DFT results

| Compound | Symmetry | Theory | Remark | Result |
|---|---|---|---|---|
| Y4RhAg3 | P4/mmm | r²SCAN | metallic, and in good metals electrons carry most of the heat | B/G 2.78; longitudinal wave speed c<sub>L</sub> 4.09 km s⁻¹; transverse wave speed c<sub>T</sub> 2.02 km s⁻¹; Debye sound velocity v<sub>D</sub> 2.26 km s⁻¹; Debye temperature θ<sub>D</sub> 238 K; amorphous limit of the lattice thermal conductivity 0.56 W/m·K |
| Sn8Sb4Te3 | C2/m | r²SCAN+rVV10 | - | Sn 5s projected DOS at the Fermi level (states/eV per Sn atom) 0.14; Sn 5p projected DOS at the Fermi level (states/eV per Sn atom) 0.32; Sb 5s projected DOS at the Fermi level (states/eV per Sb atom) 0.047; Sb 5p projected DOS at the Fermi level (states/eV per Sb atom) 0.48; Te 5s projected DOS at the Fermi level (states/eV per Te atom) 0.022; Te 5p projected DOS at the Fermi level (states/eV per Te atom) 0.26 |
| monoclinic C<sub>10</sub>H<sub>6</sub>B<sub>2</sub>N<sub>4</sub>F<sub>4</sub> | C2/m | r²SCAN+rVV10 | - | electron effective mass m* 4.00 m_e |
| triclinic MgVP<sub>2</sub>O<sub>7</sub> | P-1 | r²SCAN+U | - | EFG tensor eigenvalue V<sub>zz</sub> for Mg -1.80 ×10²¹ V/m²; (V<sub>xx</sub> − V<sub>yy</sub>)/V<sub>zz</sub> at the Mg site 0.49; magnitude of e²qQ/h at the Mg site 8.68 MHz; highest Mg NQR frequency 2.50 MHz; EFG tensor eigenvalue V<sub>zz</sub> for V 4.12 ×10²¹ V/m²; (V<sub>xx</sub> − V<sub>yy</sub>)/V<sub>zz</sub> at the V site 0.61 |
| monoclinic H<sub>10</sub>B<sub>2</sub>N<sub>2</sub> | Pc | r²SCAN+rVV10 | - | electron effective mass m* 1.40 m_e |
| rhombohedral Ca<sub>3</sub>MnI<sub>8</sub> | R-3m | r²SCAN+U+rVV10 | - | net magnetization 0.00 Bohr magnetons per atom |
| tetragonal BaHgSbF | P4/nmm | r²SCAN+rVV10 | - | theoretical electronic band gap 0.00 eV |
| orthorhombic La<sub>4</sub>RhPd<sub>3</sub> | Pmm2 | r²SCAN | - | C<sub>44</sub> 31.9 GPa; C<sub>55</sub> 16.0 GPa; C<sub>66</sub> 22.0 GPa |